When Sc4MgAg (space group No. 123) is calculated with PBEsol, the elastic constant C33 is 70.89 GPa, the elastic constant C44 is 48.12 GPa, the Drude plasma energy (mean over directions) is 3.021 eV, the Drude plasma energy (in the basal plane) is 3.450 eV, the Drude plasma energy (along c) is 1.891 eV and the resistivity times mean free path, ρλ (mean over directions) is 12.00 10⁻¹⁶ Ω m². When Mg5PdSn (space group No. 123) is calculated with PBEsol, the elastic constant C33 is 80.23 GPa, the elastic constant C44 is 37.88 GPa, the Poisson's ratio (Hill average) is 0.251, the longitudinal speed of sound in a polycrystal is 4.971 km/s, the transverse speed of sound in a polycrystal is 2.868 km/s and the elastic Debye temperature is 343.8 K.